Computed values

At the PBE level, SrAcTl2 [Fm-3m] shows a ΔHf of -0.4 eV atom⁻¹.

According to r2SCAN, RuRhSb2 [P21] has a ΔHf of -0.1 eV atom⁻¹.

According to r2SCAN+rVV10, KLiCdTe2 [P3m1] has a ΔHf of -1.0 eV atom⁻¹.

At the r2SCAN level, LiTb3SnTe3 [Pm-3m] shows a ΔHf of -1.4 eV atom⁻¹.

At the vdW-DF3-opt2 level, TiOF2 [P4/mmm] shows a ΔHf of -3.3 eV atom⁻¹.

According to r2SCAN, In2(TeO3)3 [Pnma] has a ΔHf of -1.4 eV atom⁻¹.

According to r2SCAN+rVV10, beryllium sulfate [P-43n] has a ΔHf of -2.0 eV atom⁻¹. Experimentally, BeSO4 (tetragonal, I-4) has a formation enthalpy of -1200.8 kJ/mol, or -2.0742 eV/atom (298 K).

According to r2SCAN, Cs2Ge2Br3Cl3 [P1] has a ΔHf of -1.4 eV atom⁻¹.

At the r2SCAN level, tantalum phosphide [Fm-3m] shows a ΔHf of -0.5 eV atom⁻¹.

According to r2SCAN, Li2ThP2 [P-3m1] has a ΔHf of -1.2 eV atom⁻¹.

According to r2SCAN+rVV10, LiPrBr2 [P6_3/mmc] has a ΔHf of -1.6 eV atom⁻¹.

At the r2SCAN level, Mn2Pt2Si [I4/mmm] shows a ΔHf of -0.5 eV atom⁻¹.

At the HSE06 level, Li3MgZn2Sb3 [Imm2] shows a ΔHf of -0.5 eV atom⁻¹.

At the rev-vdW-DF2 level, PbI [P-3m1] shows a ΔHf of -0.1 eV atom⁻¹.

At the r2SCAN level, SrNpN3 [I4/mcm] (no spin) shows a ΔHf of -1.2 eV atom⁻¹.

According to r2SCAN, NaBi3O4I2 [Amm2] has a ΔHf of -1.3 eV atom⁻¹.

At the r2SCAN+rVV10 level, NaBa2NH2 [P-3m1] shows a ΔHf of -0.5 eV atom⁻¹.

At the r2SCAN level, CAs2O5 [P2_12_12_1] shows a ΔHf of -1.3 eV atom⁻¹.

At the PBE level, Ba5Hg3Pb3 [P-6m2] shows a ΔHf of -0.5 eV atom⁻¹.

At the r2SCAN level, RbDy2CuSe4 [Cmcm] shows a ΔHf of -1.8 eV atom⁻¹.

According to HSE06+D3, CaBe2As2 [P-3m1] has a ΔHf of -0.8 eV atom⁻¹.

According to r2SCAN, YB2C [R-3m] has a ΔHf of -0.6 eV atom⁻¹.

According to r2SCAN, ScAgBe4 [P-6m2] has a ΔHf of -0.1 eV atom⁻¹.

At the r2SCAN level, Zr3Fe8Cd [R3m] shows a ΔHf of -0.1 eV atom⁻¹.